According to GGA-PBEsol, RbBSe3 (P21/c) (+1.6% biaxial strain in the (100) plane) has a calculated energy band gap of 1.5 eV.
According to AM05, rhombohedral LaVO3 (R-3c, No. 167) (applied [11-20]–[1-100] shear of +3%) has a calculated energy band gap of 0.0 eV. When unstrained LaVO3 (Pnma) is measured, the optical gap is 1.0 eV (indirect absorption edge, approximate).
At the r²SCAN+rVV10 level, trigonal PbGe2SnTe5 (P3m1, No. 156) shows a calculated energy band gap of 0.0 eV.
According to PBE+D3, hexagonal InS (P-6m2, No. 187) (constrained to the InSe lattice) has a calculated energy band gap of 0.4 eV. Experimentally, unstrained InS (orthorhombic, Pnnm) has a band gap of 1.9 eV.